triclinic SrCaCuP₂O₈ in No. 2 (double counting: fixed, bands: pbesol, kelvin: 600) was studied in PBEsol+DMFT at 600 K with a fixed double counting, paramagnetic, where its largest screened local moment along one axis from paramagnetic DMFT equals 0.82 μ_B and its largest DMFT instantaneous local moment m_inst along the spin quantisation axis equals 0.91 μ_B.

monoclinic Ru₃Sr₂O₈ in No. 12 (double counting: fixed, bands: pbesol, kelvin: 600) was studied in PBEsol+DMFT at 600 K with a fixed double counting, paramagnetic, where its largest screened local moment along one axis from paramagnetic DMFT equals 1.27 μ_B and its largest DMFT instantaneous local moment m_inst along the spin quantisation axis equals 1.85 μ_B.

CrF3 in R-3c was studied in r²SCAN+DMFT at 600 K, paramagnetic, where its largest screened local moment along one axis from paramagnetic DMFT equals 2.94 μ_B.

SmVO3 in Pnma (double counting: following, kelvin: 600) was studied in r²SCAN+DMFT at 600 K, paramagnetic (remark: 4f moments left out), where its largest screened local moment along one axis from paramagnetic DMFT equals 1.91 μ_B and its largest DMFT instantaneous local moment m_inst along the spin quantisation axis equals 2.12 μ_B.

orthorhombic CuSr₂F₆ in No. 64 (double counting: following, bands: r2scan, kelvin: 600) was studied in r²SCAN+DMFT at 600 K, paramagnetic, where its largest screened local moment along one axis from paramagnetic DMFT equals 0.94 μ_B and its largest DMFT instantaneous local moment m_inst along the spin quantisation axis equals 0.97 μ_B.

Within PBEsol+DMFT at 600 K, paramagnetic, monoclinic CoZnBaF₇ in No. 14 (double counting: following, bands: pbesol, kelvin: 600) is found to have a largest screened local moment along one axis from paramagnetic DMFT of 3.80 μ_B and a largest DMFT instantaneous local moment m_inst along the spin quantisation axis of 3.82 μ_B.

ScVO3 in Pnma (double counting: fixed, bands: r2scan, kelvin: 600) was studied in r²SCAN+DMFT at 600 K with a fixed double counting, paramagnetic, where its largest screened local moment along one axis from paramagnetic DMFT equals 1.91 μ_B and its largest DMFT instantaneous local moment m_inst along the spin quantisation axis equals 2.14 μ_B.

Within r²SCAN+DMFT at 600 K with a fixed double counting, paramagnetic, L12 Ni₃Mn is found to have a largest screened local moment along one axis from paramagnetic DMFT of 3.30 μ_B.

Within r²SCAN+DMFT at 600 K, paramagnetic, rhombohedral NiMg₃O₄ in No. 166 (double counting: following, bands: r2scan, kelvin: 600) is found to have a largest screened local moment along one axis from paramagnetic DMFT of 1.89 μ_B and a largest DMFT instantaneous local moment m_inst along the spin quantisation axis of 1.92 μ_B.